Simulation summary

the gas-phase ligand exchange RuOF4 + TiCl4 → RuOClF3 + TiCl3F by ωB97X-D3(BJ) → r(Ru–Cl) for the bond formed in the first product 2.20 Å, Ru–Cl Mayer bond order in the first product (new bond) 1.06, q_Ru (Hirshfeld, product 1) 0.91 e, length of the newly formed Ti–F bond in the second product 1.73 Å, Mayer bond order (MBO) of the newly formed Ti–F bond in the second product 1.03, Hirshfeld (stockholder) charge on the second product's Ti atom 0.52 e
m-ZrO₂, vacancy–Si complex (V_O–Si_Zr), charge +1, spin 1/2, on the O site with 3 Zr at a mean 2.09 Å, about C1 symmetry, nucleus: O with 1 Si at 1.68 Å and 2 Zr at 2.20 to 2.24 Å, 3.78 Å from the atom with the most spin by HSE06 (remark: this charge is never the stable one) → ¹⁷O HFC principal value A_ii (lowest in magnitude) -3.84 MHz, ¹⁷O principal hyperfine coupling constant (middle by magnitude) -3.91 MHz, ¹⁷O HFC principal value A_ii (greatest in magnitude) -7.72 MHz, core-polarization contribution to the ¹⁷O isotropic hyperfine coupling constant 0.86 MHz
bare Pd(111) surface, F atom (bonded to 2 Pd of the surface) of reacted ClF3 (split into Cl (on Pd) and 3 × F (on Pd)), coverage 0.95 × 10¹⁴ cm⁻² by PBEsol ΔSCF on r2SCAN+rVV10 geometries (remark: its lab check passed, but had no case like this; other products may be lower) → BE(F 1s) relative to the Fermi edge with single-line experimental calibration 682.04 eV
Si [P63/mmc], cleavage on the (0001) plane, hexagonal-diamond structure, cut between atomic planes 2.37 Å apart, reconstructed in a cell of 3.83 × 6.63 Å by r²SCAN (remark: not checked against measurements; may depend on the slab's thickness) → relaxed work of separation W_sep for the lowest-energy structure found with r2SCAN (both surfaces combined) 2.95 J/m2
gaseous AsMe2(NHtBu), name: (tert-butylamino)dimethylarsine by ωB97M-V//ωB97X-D3(BJ) (remark: not checked against measurements) → ionisation energy (vertical) 8.33 eV, adiabatic IP 7.44 eV
amorphous InGaZnO₄ surface model (OH coverage = 6.9 nm⁻²), band of the Zn-C stretch of CH2 bonded to C and Zn (mixed with the Ga-O stretch of O bonded to Ga, In and Zn; one mode per cell) at the reacting site before the step O-H* + O-ZnEt* → (O)2Zn* + C2H6 (earlier: ZnEt2 binds at O-H and loses Et as C2H6), simulation cell of 1.2 nm² by rev-vdW-DF2 (remark: not checked against measurements; one small patch, and a learned potential made the glass) → IR intensity per cell with the field normal to the surface 6.4 km/mol
amorphous indium gallium oxide with an atomic In:Ga ratio of 1:5, O atom (bonded to 1 In and 2 Ga; 3.82 Å from the defect) at interstitial H (charge +1; as a hydroxyl; nearest metals Ga at 2.3 Å, Ga at 2.5 Å, In at 2.5 Å, Ga at 2.6 Å and Ga at 3.0 Å) by r²SCAN (remark: not checked against measurements; a learned potential made the glass; without the cell's charged background, about 0.2 eV higher per unit of positive charge; with the core hole its sign may differ) → O 1s BE shift (initial state only) vs. mean O BE of the defect-free film -0.07 eV, initial-state O 1s core-level shift (CLS) from the same atom's binding energy in the pristine structure -0.06 eV
low quartz (SiO₂), Zr–Hf complex (Zr_Si–Hf_Si), most favourable atomic arrangement for each defect charge by HSE06 (remark: the pair may not be bound; not checked against measurements) → donor level (1+/0) above E_v 0.55 eV
amorphous In-Ga-Zn oxide (In:Ga:Zn = 10:1:1), In atom (bonded to 6 O; 3.17 Å from the defect) at interstitial H (charge +1; as a hydroxyl; nearest metals In at 2.7 Å, In at 2.7 Å, In at 2.7 Å, In at 3.2 Å and In at 3.2 Å) by r²SCAN (remark: not checked against measurements; a learned potential made the glass; the structure isn't a minimum in HSE06; without the cell's charged background, about 0.2 eV higher per unit of positive charge; with the core hole its sign may differ) → In 1s BE shift (initial state only) vs. mean In BE of the defect-free film -0.04 eV, initial-state In 1s core-level shift (CLS) from the same atom's binding energy in the pristine structure 0.12 eV
polar o-HfO₂ with 6.25% of the cations replaced by Ca and 3.12% of the O sites left vacant as compensation, epitaxially strained to the (111) plane of the polar phase at -2% biaxial strain, in its own lowest-energy orientation, single Hf₃₀Ca₂O₆₂ SQS by HSE06 on r2SCAN+rVV10 geometries (remark: not checked against measurements) → shift of the highest occupied level from its position in the polar Pca2_1 film, using anion alignment 0.00 eV, CBM relative to the polar Pca21 film's CBM, anion-aligned 0.00 eV
glassy Zr₂Al₂O₇, reaction Zr-O + H2 → Zr-H + H-O of one molecule with one Zr-O bond, unreacted molecule adjacent to a 2.23 Å bond picked for a low-energy TS, target Zr 7-fold coordinated by O, leaving O 3-fold by Zr at 87° and 146° to the bond by r2SCAN+rVV10 (remark: a learned potential made the glass; other bonds change too) → Zr–O distance for the scissile bond (attacked to departing atom) 3.01 Å, separation between the Zr under attack and the incoming molecule's attacking H 2.27 Å, r(attacking H···transferred H) 0.76 Å, leaving O–transferred H separation 2.11 Å
monoclinic HfO2 [P21/c], Sr on Hf's site next to W on Hf's site, charge -1, spin 1/2, about C1 symmetry, nucleus: O with 3 Hf at 2.08 to 2.37 Å, 1 W at 2.23 Å and 1 O at 2.33 Å, 2.23 Å from the atom with the most spin by PBEsol on HSE06 geometries → isotropic hyperfine parameter a for ¹⁷O -1.32 MHz, axial component of the ¹⁷O hyperfine tensor, (A∥ − A_iso)/2 -3.05 MHz, ¹⁷O quadrupolar coupling constant C_Q -1.99 MHz, net unpaired spin inside the atomic Voronoi polyhedron 0.028 electrons
•C≡Si3 defect near the interface of SiO₂ on polar-face 4H-SiC in model 3, 0.7 Å into the 4H-SiC from interface 2, the C face, (000-1), of 4H-SiC against SiO2, total charge 0, reaction: C-H → bare C + H in a nearby bond by r2SCAN + transition-state theory with a kT/h prefactor (remark: one path at one site in one model; the bonds that change differ from those named; the same calculation in HSE06 missed its lab check) → log10 of the forward rate constant (s⁻¹) from the ZPE-corrected barrier at 125 °C -31.3, log10 of the forward rate constant (s⁻¹) from the ZPE-corrected barrier at 400 °C -13.0, decadic logarithm of the ZPVE-corrected rate constant of the reverse reaction in s⁻¹ at 125 °C 10.7, decadic logarithm of the ZPVE-corrected rate constant of the reverse reaction in s⁻¹ at 400 °C 11.9
SiH₂Cl₂ adsorbed on a bare ZrN(100) slab, molecular adsorption, coverage 0.73 nm⁻² by r2SCAN+rVV10 (remark: this method missed its lab check; at best metastable, as a reacted form is lower in r2SCAN+rVV10) → ΔE_ads (negative means binding) -2.44 eV
hydroxylated α-Al2O3(0001), with 15.3 bridging OH per nm², C atom (in a molecule with no bond to the surface; bonded to 2 H, C and Ru; one of 2 alike) of intact adsorbed (2,4-dimethylpentadienyl)(ethylcyclopentadienyl)ruthenium, coverage 0.73 per nm² by r2SCAN on r2SCAN+rVV10 geometries → ground-state q_Bader(C) -0.11 e, Bader atomic charge q(C) in the core-hole final state, hole charge counted -1.18 e, ΔN_Bader of the adsorbate (core-hole state minus ground state, overestimates charge transfer) 0.06
polar orthorhombic (Pca21) HfO2 with C on 1.56% of the anion sites and compensating vacancies on 1.56% of the O sites, stress-free, Hf32CO62 cell, uniform polarization reversal through the tetragonal structure by HSE06 on r2SCAN+rVV10 geometries (remark: not checked against measurements) → activation barrier for ferroelectric switching 47.4 meV per formula unit
a bilayer of H-MoSTe (Te-Mo-S from the bottom) on MoSe2 in AbA CaC stacking, sites lettered from the bottom, anions in capitals, strained to a common lattice by optB86b-vdW (remark: not checked against measurements) → electrostatic potential of the top vacuum region relative to the bottom one -1272.7 mV, wavenumber of the rigid-layer shear mode 18.0 cm-1, interlayer breathing mode frequency in the rigid-layer approximation 28.8 cm-1
[Pd(C₂H₃N₃)₂(H₂O)₂]²⁺ in aqueous solution, square planar, singlet, ligand bound by 2 ring N, protonated at ring N ×2; ligand, in any protonation state: 1,2,4-triazole by ωB97M-V/SMD//B3LYP-D4 with no outer waters → highest occupied orbital eigenvalue ε_H -10.628 eV, LUMO energy (may be a diffuse state) -0.382 eV, solvation energy ΔE_solv in implicit solvent -799.7 kJ mol⁻¹, molecular dipole moment referenced to the center of mass 7.45 D
bare Cu(111) surface, O atom (bonded to C; O-C 1.14 Å) of intact adsorbed Ni(CO)4, coverage 1.14 × 10¹⁴ cm⁻² by r2SCAN+rVV10 → vertical position with respect to the top non-H surface atom prior to adsorption 5.0 Å
wurtzite AlN [P63mc], Ca on Al's site next to Mg on Al's site, charge 0, spin 1, about Cs symmetry, nucleus: Al with 4 N at 1.86 to 1.94 Å, 1.94 Å from the atom with the most spin by HSE06 (remark: the ground state is unsure) → quadrupole coupling constant C_Q(²⁷Al) 8.95 MHz, nuclear quadrupole coupling asymmetry η 0.22, net unpaired spin inside the atomic Voronoi polyhedron -0.001 electrons, local s-channel spin population (PAW-sphere projection) -0.002 electrons, integrated p spin density inside the atomic PAW sphere -0.005 electrons, N_d↑ − N_d↓ in the atom's PAW sphere 0.003 electrons
layered hexagonal (held flat) AlN with Mg on 16.7% of the cation sites and Hf on 16.7% of the cation sites, clamped to the wurtzite phase's (0001) plane at +3% biaxial strain, one quasi-random Al32Mg8Hf8N48 cell by PBEsol (remark: not checked against measurements) → energy referenced to the wurtzite film 59.2 meV per formula unit
(110) face of GaAs with no preadsorbed species, etch step (*As)2(*AsCl)GaCl → the surface without it + GaCl(g) (GaCl leaving; once the site has reacted with 1 Cl2), in-plane cell area of 1.35 nm² by HSE06-D3(BJ)//r2SCAN+rVV10 (remark: a structure isn't fully relaxed; it's only for a move to another site; its electronic state is in doubt; its k-points omit Γ, so the gap may be too wide; the saddle may be that of another motion) → calculated transition-state bandgap of the thin slab with surface states 0.41 eV
non-crystalline Ga₂O₃, Ga atom (bonded to 4 O; to 5 O without the defect; 1.84 Å from the defect) at an O vacancy (charge 0; the missing O was bonded to 3 Ga; nearest metals Ga at 1.6 Å, Ga at 1.8 Å, Ga at 2.1 Å, Ga at 3.1 Å and Ga at 3.3 Å) by r²SCAN (remark: such values missed their lab check; a learned potential made the glass) → ⁷¹Ga quadrupolar coupling constant C_Q -4.9 MHz, asymmetry parameter of the nuclear quadrupole interaction 0.82
wurtzite GaN [P63mc], Hg on Ga's site, charge 0, spin 1/2, about Cs symmetry, nucleus: Ga with 4 N at 1.93 to 1.94 Å, 1.94 Å from the atom with the most spin, mean of 2 alike by r2SCAN on HSE06 geometries (remark: the isotropic part lacks core polarization; in a test radical the isotropic part was over 25% off the all-electron value) → gallium-69 contact hyperfine constant -81.8 MHz, axial hyperfine coupling constant b of ⁶⁹Ga (with A∥ = a + 2b) 1.51 MHz